{"compound": "Cl6GeMnNa2", "space_group": "R3", "method": "HSE06", "maximum magnitude of the atomic-sphere moment μ(Mn) [μB]": 4.47}
{"compound": "CaCe2K3S6", "space_group": "C2/m", "method": "HSE06", "maximum magnitude of the atomic-sphere moment μ(Ce) [μB]": 0.63}
{"compound": "LiCrP2O7", "space_group": "C2", "method": "HSE06", "maximum magnitude of the atomic-sphere moment μ(Cr) [μB]": 2.45}
{"compound": "Bi2GeNiO6", "space_group": "R3", "method": "HSE06", "maximum magnitude of the atomic-sphere moment μ(Ni) [μB]": 1.71}
{"compound": "BaFe2O5Y", "space_group": "Pmma", "method": "HSE06", "maximum magnitude of the atomic-sphere moment μ(Fe) [μB]": 3.79, "maximum magnitude of the atomic-sphere moment μ(O) [μB]": 0.14}
{"compound": "RbMnBr4", "space_group": "C2/c", "method": "HSE06", "maximum magnitude of the atomic-sphere moment μ(Mn) [μB]": 3.98}
{"compound": "NiO6PoSr2", "space_group": "C2/m", "method": "HSE06", "maximum magnitude of the atomic-sphere moment μ(Ni) [μB]": 1.68}
{"compound": "CsCu2F7K2", "space_group": "I4/mmm", "method": "HSE06", "maximum magnitude of the atomic-sphere moment μ(Cu) [μB]": 0.83}